Computed values

Q: What does r2SCAN give for the bcc Mo(110) / 4 atomic planes of fcc Ir(111) / bcc Mo(110) junction (written from the bottom layer up, lattice-matched with 14:15:14 surface cells, strains up to 1.5%, close-packed rows misoriented by 11° at the lower interface and 11° at the upper) (remark: an idealized interface)?
A: The net Bader charge per unit area of the lower Mo is 4.9 e/nm², the net areal charge of the Ir from Bader (QTAIM) partitioning is -9.8 e/nm² and the Bader charge transfer per unit area, top Mo (positive when this Mo donates electrons) is 4.9 e/nm².

Task: estimate the r2SCAN result for the bcc Mo(110) / about 15 Å of melt-quenched TiN / bcc Mo(110) junction (the lowest in energy of 3 small samples, listed from the bottom up, close-packed rows parallel) (remark: a learned potential made the glass).
Answer: net Bader charge per unit area of the lower Mo 1.5 e/nm², Bader charge per area on the TiN (positive = electron deficit) -5.3 e/nm² and Bader charge transfer per unit area, top Mo (positive when this Mo donates electrons) 3.9 e/nm²